a collision-limit estimate on PBE0-D3(BJ) run on gas-phase reaction W(CO)5(CNMe) → W(CO)5 + CNMe, CNMe: methyl isocyanide (remark: not checked against measurements) finished: log₁₀ of the upper-bound high-pressure-limit rate coefficient in s⁻¹ at 200 °C = -5.8, log₁₀ of the upper-bound high-pressure-limit rate coefficient in s⁻¹ at 300 °C = -1.6, log₁₀ of the upper-bound high-pressure-limit rate coefficient in s⁻¹ at 400 °C = 1.4
LDA run on wurtzite Ga0.75Sc0.25N with Gd on 4.17% of the cation sites, stress-free, one quasi-random Ga34Sc12Gd2N48 cell (remark: not checked against measurements) finished: piezoelectrically stiffened longitudinal sound velocity along the c axis = 6.93 km s⁻¹
r2SCAN+rVV10 run on tetragonal (P42/nmc) HfO2 with Mg on 3.12% of the cation sites and compensating vacancies on 1.56% of the O sites, clamped to the polar phase's (111) plane at +2% biaxial strain, in its own lowest orientation, one quasi-random Hf31MgO63 cell (remark: not checked against measurements; the tetragonal cell is distorted, and is tetragonal only on average) finished: short lattice constant of the pseudocubic cell = 5.076 Å, intermediate axis length of the pseudocubic unit cell = 5.086 Å, longest pseudocubic lattice constant = 5.215 Å
ωB97M-V//ωB97X-D3(BJ) run on gaseous TaO2, name: tantalum dioxide finished: energy change of the cation on relaxation from the neutral geometry = -0.09 eV, energy of the optimised anion relative to the vertically formed anion = -0.03 eV
optB86b-vdW run on 5-layer WSe₂ with AbA BcB CaC AbA BcB stacking, site order: bottom to top, uppercase = anion (remark: not checked against measurements) finished: separation of the closest atomic planes of layers 1 and 2 (numbered bottom to top) = 3.197 Å, separation of the closest atomic planes of layers 2 and 3 (numbered bottom to top) = 3.197 Å, separation of the closest atomic planes of layers 3 and 4 (numbered bottom to top) = 3.197 Å, separation of the closest atomic planes of layers 4 and 5 (numbered bottom to top) = 3.197 Å
r2SCAN+rVV10 run on Si₄O₅N₂ (amorphous), one Cl2 molecule, transition-state structure in a ring of 8 Si, 2 N and 6 O atoms at the bottleneck of a single cell, with a closest contact of 2.64 Å (Cl–O), centered 1.82 Å from the nearest atom in the unperturbed amorphous network (remark: a learned potential made the glass; for the intact gas, which may also react with the glass) finished: harmonic wavenumber ν̃ of the highest-frequency guest mode in a rigid glass matrix = 550 cm⁻¹, harmonic wavenumber ν̃ of the 2nd highest guest mode in a rigid glass matrix = 240 cm⁻¹, 3rd highest guest harmonic frequency in the frozen-host approximation = 200 cm⁻¹, 4th highest harmonic frequency of the guest (host atoms fixed) = 180 cm⁻¹, 5th highest harmonic frequency of the guest (host atoms fixed) = 100 cm⁻¹
DD-r2SCAN run on silicon, substitutional N atom next to a C interstitial (N_Si–Cᵢ), most favourable atomic arrangement for each defect charge finished: relaxation volume in charge state -1 with the Fermi level at the valence band maximum = -22.6 Å³, relaxation volume ΔV_rel of the -1 charge state, Fermi energy at the conduction band edge = -19.9 Å³, minimum dE_f/dε over defect orientations for biaxial tensile strain in the (001) plane, q = -1, E_F at the VBM = 82 meV/%, (dE_f/dε_∥)_max over orientations, (001) biaxial strain, tension positive, q = -1, E_F = E_VBM = 351 meV/%, strain sensitivity of the defect formation energy under [110] uniaxial tensile stress, signed minimum over orientations (q = -1, Fermi level at VBM) = 19 meV/%, formation energy change per unit tensile strain under [110] uniaxial stress, highest value over orientations, q = -1, E_F at the valence band maximum = 218 meV/%
DD-r2SCAN run on zinc-blende InP (space group F-43m), vacancy of In next to a vacancy of P, in its lowest form at each charge finished: lowest principal value of the defect elastic dipole, q = +1, Fermi energy at the valence-band maximum (expansion positive) = 0.3 eV, middle eigenvalue of the elastic dipole tensor, charge state +1, E_F at the valence band maximum (positive for lattice expansion) = 1.7 eV, elastic dipole tensor, max. principal value (q = +1, E_F at VBM, > 0 for expansion) = 4.2 eV
r2SCAN-D4//ωB97X-D3(BJ) run on gaseous RuOBr3, name: tribromooxoruthenium (remark: not checked against measurements) finished: ionization energy without geometry relaxation = 8.99 eV, IP_ad = 8.85 eV, EA_vert = 3.06 eV, adiabatic electron affinity (AEA) = 3.42 eV, vertical detachment energy of the anion = 3.50 eV
optB86b-vdW on r2SCAN geometries run on tantalum monocarbide (space group #225), Ni atom occupying a Ta lattice site (NiTa), element-rich limits at μ_i = μ_i(pure element) or where a vacancy formation energy reaches zero, other compounds neglected (remark: not checked against measurements) finished: dissolution energy of Ni from bulk Ni (Ta-rich) = 2.86 eV, dissolution energy of Ni from bulk Ni (C-rich) = 2.27 eV
HSE06-D3(BJ)//r2SCAN+rVV10 run on α-cristobalite SiO2(101) with 4.9 single silanols per nm², etch step (*O)3Sn(OH) + HF(g) → (*O)3SnF + H2O(g) (HF replacing OH; Sn in place of the reacting Si atom), 1.63 nm² cell (remark: r2SCAN+rVV10 missed its lab check on barriers; a higher saddle may lie on the way; the saddle covers only a later part of the step) finished: energy barrier measured from the path's initial state = 0.21 eV, transition-state energy relative to the separated reactants = -0.67 eV, overall reaction barrier, taken as the greatest climb from any state to a later one on the energy profile including desorption = 0.78 eV
a collision-limit estimate on CCSD(T)//PBE0-D3(BJ) run on the gas-phase reaction GaI → Ga + I (remark: not checked against measurements; spin-orbit coupling is treated only roughly) finished: log₁₀ of the upper-bound high-pressure-limit rate coefficient in s⁻¹ at 200 °C = -21.8, log₁₀ of the upper-bound high-pressure-limit rate coefficient in s⁻¹ at 300 °C = -15.5, log₁₀ of the upper-bound high-pressure-limit rate coefficient in s⁻¹ at 400 °C = -11.0